DFT results

AlTeI in Pnma by HSE06+D3 (remark: with a line 83% as strong at 386 cm⁻¹) -> ν (strongest IR line, HSE06) 258 cm^-1
InSbS in Pnma, #62 by HSE06+D3 (remark: relaxed again to a volume 8% smaller than its try's, with a line 87% as strong at 191 cm⁻¹) -> ν (strongest IR line, HSE06) 266 cm^-1
Be$_{3}$I$_{4}$Br$_{2}$ in Pna2$_{1}$, #33 by HSE06+D3 -> ν (strongest IR line, HSE06) 423 cm^-1, IR intensity of the strongest mode (HSE06) 1415 km/mol per formula unit, HSE06 total integrated infrared absorption intensity per unit volume 10.70 km/mol per Å³, relative contribution of the most intense peak to the total infrared intensity at the HSE06 level 48 %
RuScBa$_{3}$O$_{6}$ in R$\bar{3}$c, #167 by HSE06 (remark: with a line 84% as strong at 287 cm⁻¹) -> ν (strongest IR line, HSE06) 516 cm^-1